Calculated properties

Crystal	Space group	Theory	N(EF) [per eV per atom]
AgSc2Y	Pnma, No. 62	r²SCAN	0.78